crystal & method & remark & result \\
\hline
an O vacancy holding one H in amorphous In-Ga-Sn oxide (In:Ga:Sn = 4:1:1) & HSE06 & a learned potential made the glass; not checked against measurements; in r2SCAN it would probably ionise first at some sites & standard deviation over sites of the lowest single-hop barrier (charge +1, from H on metal to a hydroxyl) 0.26 eV; standard deviation over sites of the lowest single-hop barrier (charge +1, H moves among the metals) 0.50 eV \\
H at an interstitial site in amorphous In-Al-Zn oxide (In:Al:Zn = 3:1:2 at. ratio) & HISS & a learned potential made the glass; not checked against measurements; in r2SCAN it would probably ionise first at some sites; a larger cell would probably lower r2SCAN's barrier at most sites & standard deviation over sites of the lowest single-hop barrier (charge -1, from H on metal to a hydroxyl) 0.50 eV \\
hydrogen interstitial defect in a-In-Y-O, In/Y = 5/1 & HSE06 & a learned potential made the glass; not checked against measurements; in r2SCAN it would probably ionise first at some sites & standard deviation over sites of the lowest single-hop barrier (charge -1, H moves among the metals) 0.34 eV \\
O-site vacancy in the amorphous phase of SnO2 & DD-PBE0 & a learned potential made the glass; not checked against measurements; only 6 of 24 sites gave a value; in r2SCAN it would probably ionise first at most sites; a larger cell would probably lower r2SCAN's barrier at most sites & standard deviation over sites of the lowest single-hop barrier (charge 0, the vacancy moves) 0.53 eV \\
one F atom replacing one O atom in a-InGaZnO4 cooled at a rate of 270 K ps⁻¹ & HISS & a learned potential made the glass; not checked against measurements; a lower hop is often missed; one hop doesn't show how mobile it is & standard deviation over sites of the lowest single-hop barrier (charge +1, F moves to another place) 0.65 eV \\